DFT results

amorphous InGaZnO₄ cooled from the melt at 270 K/ps, Zn atom (neighbours O at 1.97, 1.98, 2.07 and 2.10 Å; nearest metal Ga at 2.83 Å; 4.38 Å from the defect) at an O vacancy (charge +1; the missing O was bonded to 1 In, 1 Ga and 2 Zn; nearest metals Ga at 1.6 Å, Zn at 2.1 Å, In at 2.3 Å, Zn at 2.7 Å and Ga at 3.4 Å) | LAK on r2SCAN geometries (remark: a learned potential made the glass; the structure isn't a minimum in HSE06; this form is never the stable one in HSE06) | Ns↑ − Ns↓ in the atom's PAW sphere: 0.002 electrons | α minus β p-electron population in the atom's PAW sphere: 0.000 electrons | d-orbital spin population in the atom's PAW sphere: 0.002 electrons
fluorinated α-Al2O3(0001), with 15.3 F per nm², ligand transfer F* + CCl4 → Cl* + CFCl3, which hands Cl to a top Al atom (originally bonded to 3 O and 3 F), 1.37 nm² cell | rev-vdW-DF2//r2SCAN+rVV10 (remark: not checked against measurements; a surface atom is also pulled from its site; the product has a lower form) | ΔE (separated reactants → separated products): 2.33 eV | E_des of the gaseous product: 0.28 eV
Rh (Fm-3m), free-standing 0.38 nm thick (100) film, 2 atomic layers, 300 K, current along [001] | PBEsol on rescaled r2SCAN geometries (remark: not checked against measurements; functionals differ widely on its moments) | ballistic conductance divided by width (Gb/W): 12.6 G₀/nm | ballistic Landauer conductance per cross-sectional area G/A: 2.58 ×10¹⁵ S/m² | ballistic conductance per area normalized to the bulk value: 1.08 | σ/σ_bulk (same constant τ): 0.695 | majority-spin ballistic conductance fraction G_maj/(G_maj + G_min): 47 %
Cu₂O bulk phase (Pn-3m), etch reaction 1/2 Cu2O(s) + CH3COOH(g) → Cu(CH3COO)(g) + 0.5 H2O(g) | HSE06-D3(BJ)//r2SCAN+rVV10 (remark: only r2SCAN+rVV10 has a lab check's verdict) | overall reaction energy per removed atom: 2.38 eV